First-principles data

According to rVV10, a neutral C vacancy (site 7 of 8) in HfSi7C8 (Pm) (32-atom cell) (remark: doubtful: the moment doesn't fit the electron count, so bands are partly filled on this k-mesh) has a total spin magnetic moment of the cell of 0.620 μ_B and a maximum site-projected spin moment of 0.098 μ_B.
According to PET-OMat-S (machine-learned potential), a (001)-oriented surface of monoclinic intermetallic PtNi3 (No. 12) (film thickness 8.5 Å) has a γ_surf of 1.85 J/m^2.
According to GGA-PBEsol, a (010)-oriented surface of orthorhombic niobium pentoxide (Nb2O5) (No. 59) (film thickness 19.3 Å) has an IP of 5.80 eV. When Nb2O5 (phase not stated) is measured, the ionisation energy is 7.79 eV.
According to GGA-PBEsol, 15R-zinc sulfide has an a-axis lattice constant of 3.787 Å and a unit-cell parameter c of 46.47 Å. In experiments on ZnS (R3m), a = 3.82, c = 46.8 Å (15R, hexagonal axes).